tetragonal Al5In (P4/mmm, #123) by DFT (r2SCAN) => formation energy from the elements 0.09 eV/atom